a-HfO2 slab with 6.7 surface OH per nm², reaction CHO2* + H2O → HCOOH + OH* at a full inhibitor layer of HCOOH (bound by HCOOH + OH* → CHO2* + H2O; 6.7 per nm²), lateral cell area 1.19 nm², under 10 Pa of gas by transition-state theory on HSE06-D3(BJ)//r2SCAN+rVV10 (remark: r2SCAN+rVV10 missed its lab check on layers' densities and losses; a higher saddle may lie on the way; an unconfirmed saddle; one patch of a glass that a learned potential made; with estimated vibrations) → kB T² d ln k/dT for the reaction from the adsorbed state at 250 °C 1.28 eV, log10(k/s⁻¹) from the adsorbed state at 250 °C 3.0, log10 of the reverse rate constant in s⁻¹ at 250 °C 7.4, base-10 logarithm of the reactive sticking coefficient, 250 °C -8.5
a-SiO2 slab with 4.1 surface OH per nm², reaction O-[C3H9Si]* + TiI4 → O-TiI3* + [C3H9Si]I at a full inhibitor layer of (dimethylamino)trimethylsilane (bound by SiMe3(NMe2) + H* → SiC3H9* + C2H7N; 2.8 per nm²), less one molecule per cell,, lateral cell area 1.45 nm², under 10 Pa of gas by transition-state theory on HSE06-D3(BJ)//r2SCAN+rVV10 (remark: not checked against measurements; one patch of a glass that a learned potential made; the slab has a lower form; with estimated vibrations) → log10 of the site-normalised net rate (s⁻¹) at 250 °C, parallel reactions not considered -13.4, log10 of the site-normalised net rate (s⁻¹) at 400 °C, parallel reactions not considered -10.6, log10 of the site-normalised net rate (s⁻¹) at 550 °C, parallel reactions not considered -8.8